With PBEsol, we obtain for a neutral Ta vacancy (V_Ta) (site 2 of 2) in Ta2WMoP4 (tantalum tungsten molybdenum phosphide) in Amm2, No. 38 (24-atom supercell, referenced to the pure elements) a defect formation enthalpy ΔHf of 3.51 eV.